Simulation summary

[HSE06 on r²SCAN geometries] In-Zn-O in the amorphous phase (In:Zn at. ratio 2:1), O atom (bonded to 4 Zn; 2.75 Å from the defect) at interstitial H (charge +1; as a hydroxyl; nearest metals Zn at 2.4 Å, Zn at 2.5 Å, Zn at 2.5 Å, In at 2.8 Å and Zn at 2.9 Å) (remark: such values missed their lab check; a learned potential made the glass): nuclear quadrupole coupling constant C_Q of ¹⁷O = -1.36 MHz
[r²SCAN with semicore states] In-Ga-O in the amorphous phase (In:Ga at. ratio 1:1), O atom (bonded to 1 In and 2 Ga at 1.84 to 2.23 Å), no defects, quench #7 (remark: such values missed their lab check; a learned potential made the glass): nuclear quadrupole coupling constant C_Q of ¹⁷O = 4.96 MHz
[LAK on r²SCAN geometries] amorphous In-Ga-Zn oxide (In:Ga:Zn = 3:1:1), O atom (bonded to 2 In and 2 Zn at 2.12 to 2.14 Å), defect-free, quenched sample 8 (remark: such values missed their lab check; a learned potential made the glass): nuclear quadrupole coupling constant C_Q of ¹⁷O = 2.39 MHz
[LAK on r²SCAN geometries] a-InGaZnO (In:Ga:Zn = 1:2:1), O atom (bonded to 1 In and 2 Ga at 1.85 to 2.06 Å), no defects, quench #6 (remark: such values missed their lab check; a learned potential made the glass): nuclear quadrupole coupling constant C_Q of ¹⁷O = 5.41 MHz
[HSE06 on r²SCAN geometries] In-Zn-O in the amorphous phase (In:Zn at. ratio 1:2), O atom (bonded to 1 In and 3 Zn; 3.99 Å from the defect) at interstitial H (charge -1; as H on metal; nearest metals Zn at 1.6 Å, In at 1.9 Å, Zn at 2.1 Å, Zn at 2.6 Å and Zn at 3.2 Å) (remark: such values missed their lab check; a learned potential made the glass; usually not the lowest form at this charge): nuclear quadrupole coupling constant C_Q of ¹⁷O = -2.37 MHz
[HSE06 on r²SCAN geometries] In-Ga-O in the amorphous phase (In:Ga at. ratio 1:2), O atom (bonded to 1 In and 2 Ga; 2.34 Å from the defect) at an O vacancy holding two H (charge +2; as one H on metal and a hydroxyl; the missing O was bonded to 1 In and 2 Ga; nearest metals Ga at 1.9 Å, In at 2.2 Å, Ga at 2.5 Å, Ga at 2.8 Å and Ga at 3.6 Å) (remark: such values missed their lab check; a learned potential made the glass): nuclear quadrupole coupling constant C_Q of ¹⁷O = 5.84 MHz
[HSE06 on r²SCAN geometries] a-InGaZnO (In:Ga:Zn = 2:3:1), O atom (bonded to 1 In and 2 Ga; 3.83 Å from the defect) at interstitial H (charge -1; as H on metal; nearest metals Ga at 1.6 Å, In at 2.0 Å, Zn at 3.0 Å, Ga at 3.1 Å and In at 3.5 Å) (remark: such values missed their lab check; a learned potential made the glass; usually not the lowest form at this charge; includes a lasting rearrangement of the glass): nuclear quadrupole coupling constant C_Q of ¹⁷O = 5.95 MHz
[r²SCAN with semicore states] Ga-Zn-O in the amorphous phase (Ga:Zn at. ratio 1:2), O atom (bonded to 4 Zn at 1.96 to 2.09 Å), no defects, quench #3 (remark: such values missed their lab check; a learned potential made the glass): nuclear quadrupole coupling constant C_Q of ¹⁷O = -1.59 MHz
[r2SCAN] amorphous In2O3, O atom (bonded to 3 In; 2.83 Å from the defect) at interstitial H (charge -1; as a hydroxyl; nearest metals In at 2.5 Å, In at 2.6 Å, In at 2.8 Å, In at 2.9 Å and In at 3.0 Å) (remark: such values missed their lab check; a learned potential made the glass; it may ionize in a larger cell; metals trap two of the electrons, and in HSE06 such forms are almost never as stable as charge +1; includes a lasting rearrangement of the glass): nuclear quadrupole coupling constant C_Q of ¹⁷O = 3.80 MHz, electric field gradient asymmetry parameter = 0.52
[LAK on r²SCAN geometries] a-InGaZnO (In:Ga:Zn = 5:1:6), O atom (bonded to 2 In and 1 Zn; to 3 In and 1 Zn without the defect; 3.02 Å from the defect) at interstitial H (charge +1; as a hydroxyl; nearest metals Zn at 2.2 Å, In at 2.5 Å, Zn at 2.5 Å, In at 2.5 Å and In at 2.6 Å) (remark: such values missed their lab check; a learned potential made the glass): nuclear quadrupole coupling constant C_Q of ¹⁷O = 2.96 MHz
[HSE06 on r²SCAN geometries] In-Zn-O in the amorphous phase (In:Zn at. ratio 1:5), O atom (bonded to 2 In and 2 Zn; 3.25 Å from the defect) at an O vacancy with one H 2.2 Å away (charge -1; as H on metal; the missing O was bonded to 4 Zn; the metals nearest to the vacant site are Zn at 1.6 Å, Zn at 1.6 Å, Zn at 1.9 Å, Zn at 2.3 Å and Zn at 3.4 Å) (remark: such values missed their lab check; a learned potential made the glass; it may ionize in a larger cell; metals trap two of the electrons, and in HSE06 such forms are almost never as stable as charge +1): nuclear quadrupole coupling constant C_Q of ¹⁷O = 2.96 MHz
[HSE06 on r²SCAN geometries] a-InGaZnO (In:Ga:Zn = 1:3:2), O atom (bonded to 1 In, 1 Ga and 1 Zn; 2.47 Å from the defect) at interstitial H (charge -1; as H on metal; nearest metals In at 1.8 Å, In at 2.3 Å, Ga at 2.4 Å, Ga at 2.7 Å and Ga at 3.1 Å) (remark: such values missed their lab check; a learned potential made the glass; usually not the lowest form at this charge; includes a lasting rearrangement of the glass; the sign means little, as η is near 1): nuclear quadrupole coupling constant C_Q of ¹⁷O = -5.25 MHz
[LAK on r²SCAN geometries] In-Zn-O in the amorphous phase (In:Zn at. ratio 5:1), O atom (bonded to 3 In and 1 Zn; 2.74 Å from the defect) at an O vacancy holding one H (charge +1; as H on metal; the missing O was bonded to 2 In and 1 Zn; nearest metals Zn at 1.9 Å, In at 2.2 Å, In at 2.6 Å, Zn at 2.7 Å and In at 3.3 Å) (remark: such values missed their lab check; a learned potential made the glass; includes a lasting rearrangement of the glass): nuclear quadrupole coupling constant C_Q of ¹⁷O = 2.05 MHz
[LAK on r²SCAN geometries] Ga-Zn-O in the amorphous phase (Ga:Zn at. ratio 2:1), O atom (bonded to 3 Ga; 3.11 Å from the defect) at interstitial H (charge -1; as a hydroxyl; nearest metals Zn at 2.3 Å, Ga at 2.4 Å, Ga at 2.5 Å, Zn at 2.6 Å and Ga at 3.3 Å) (remark: such values missed their lab check; a learned potential made the glass; it may ionize in a larger cell; metals trap two of the electrons): nuclear quadrupole coupling constant C_Q of ¹⁷O = 5.17 MHz
[r2SCAN] a-InGaZnO (In:Ga:Zn = 1:1:4), O atom (bonded to 1 In, 1 Ga and 1 Zn; 3.42 Å from the defect) at interstitial H (charge -1; as a hydroxyl; nearest metals Zn at 2.4 Å, Ga at 2.6 Å, Zn at 2.6 Å, Ga at 2.7 Å and Zn at 2.8 Å) (remark: such values missed their lab check; a learned potential made the glass; the structure isn't a minimum in HSE06; it may ionize in a larger cell; metals trap two of the electrons, and in HSE06 such forms are almost never as stable as charge +1; includes a lasting rearrangement of the glass): nuclear quadrupole coupling constant C_Q of ¹⁷O = 5.16 MHz, electric field gradient asymmetry parameter = 0.42
[r2SCAN] a-InGaZnO (In:Ga:Zn = 1:3:6), O atom (bonded to 1 Ga and 2 Zn; 3.72 Å from the defect) at interstitial H (charge +1; as a hydroxyl; nearest metals Ga at 2.4 Å, Ga at 2.5 Å, Zn at 2.6 Å, Zn at 2.7 Å and Ga at 2.9 Å) (remark: such values missed their lab check; a learned potential made the glass; the sign means little, as η is near 1): nuclear quadrupole coupling constant C_Q of ¹⁷O = -5.08 MHz, electric field gradient asymmetry parameter = 0.91
[LAK on r²SCAN geometries] a-InGaZnO (In:Ga:Zn = 2:1:2), O atom (bonded to 1 In and 2 Ga at 1.83 to 2.18 Å), no defects, quench #5 (remark: such values missed their lab check; a learned potential made the glass): nuclear quadrupole coupling constant C_Q of ¹⁷O = 4.72 MHz
[HSE06 on r²SCAN geometries] In-Zn-O in the amorphous phase (In:Zn at. ratio 1:3), O atom (bonded to 4 Zn; 3.81 Å from the defect) at interstitial H (charge +1; as a hydroxyl; nearest metals Zn at 2.4 Å, Zn at 2.4 Å, Zn at 2.6 Å, Zn at 2.6 Å and In at 2.6 Å) (remark: such values missed their lab check; a learned potential made the glass): nuclear quadrupole coupling constant C_Q of ¹⁷O = -2.15 MHz
[HSE06 on r²SCAN geometries] amorphous In-Ga oxide (In:Ga = 1:5), O atom (bonded to 3 Ga; 2.70 Å from the defect) at an O vacancy holding one H (charge -1; as H on metal; the missing O was bonded to 1 In and 2 Ga; nearest metals Ga at 1.4 Å, Ga at 1.6 Å, In at 2.4 Å, Ga at 2.8 Å and Ga at 3.4 Å) (remark: such values missed their lab check; a learned potential made the glass; metals trap two of the electrons, and in HSE06 such forms are almost never as stable as charge +1): nuclear quadrupole coupling constant C_Q of ¹⁷O = 6.03 MHz
[LAK on r²SCAN geometries] a-InGaZnO (In:Ga:Zn = 3:2:1), O atom (bonded to 2 In and 1 Ga; 3.47 Å from the defect) at an O vacancy (charge 0; the missing O was bonded to 3 In; nearest metals In at 1.9 Å, In at 1.9 Å, In at 2.5 Å, In at 3.0 Å and Ga at 3.4 Å) (remark: such values missed their lab check; a learned potential made the glass): nuclear quadrupole coupling constant C_Q of ¹⁷O = 4.08 MHz
[LAK on r²SCAN geometries] amorphous Ga-Zn oxide (Ga:Zn = 5:1), O atom (bonded to 2 Ga and 1 Zn; 2.79 Å from the defect) at an O vacancy (charge +2; the missing O was bonded to 2 Ga and 1 Zn; nearest metals Zn at 2.1 Å, Ga at 2.4 Å, Ga at 2.6 Å, Ga at 2.9 Å and Ga at 3.2 Å) (remark: such values missed their lab check; a learned potential made the glass): nuclear quadrupole coupling constant C_Q of ¹⁷O = 5.30 MHz
[r2SCAN] amorphous Ga-Zn oxide (Ga:Zn = 1:1), O atom (bonded to 2 Ga and 1 Zn; 2.76 Å from the defect) at an O vacancy holding one H (charge +1; as H on metal; the missing O was bonded to 2 Ga and 1 Zn; nearest metals Ga at 1.8 Å, Ga at 2.7 Å, Zn at 3.0 Å, Zn at 3.5 Å and Ga at 3.6 Å) (remark: such values missed their lab check; a learned potential made the glass): nuclear quadrupole coupling constant C_Q of ¹⁷O = 4.83 MHz, electric field gradient asymmetry parameter = 0.52
[LAK on r²SCAN geometries] a-InGaZnO (In:Ga:Zn = 5:1:3), O atom (bonded to 2 In, 1 Ga and 1 Zn; 2.95 Å from the defect) at an O vacancy holding two H (charge +2; as one H on metal and a hydroxyl; the missing O was bonded to 2 In, 1 Ga and 1 Zn; nearest metals In at 2.2 Å, Zn at 2.2 Å, In at 2.3 Å, Ga at 2.3 Å and In at 3.4 Å) (remark: such values missed their lab check; a learned potential made the glass): nuclear quadrupole coupling constant C_Q of ¹⁷O = -2.20 MHz
[LAK on r²SCAN geometries] a-InGaZnO (In:Ga:Zn = 1:4:1), O atom (neighbours Ga at 1.82 Å (which has 4 O), In at 2.17 Å (6 O), Ga at 2.24 Å (5 O); 3.92 Å from the defect) at an O vacancy (charge +2; the missing O was bonded to 2 Ga and 1 Zn; nearest metals Ga at 2.2 Å, Zn at 2.5 Å, Ga at 2.9 Å, Ga at 3.0 Å and Ga at 3.2 Å) (remark: such values missed their lab check; a learned potential made the glass; includes a lasting rearrangement of the glass): nuclear quadrupole coupling constant C_Q of ¹⁷O = 4.35 MHz, electric field gradient asymmetry parameter = 0.28